Calculated properties

r²SCAN gives Y$_5$Sc$_3$S$_8$ in R$\bar{3}$m a bulk modulus K of 101 GPa.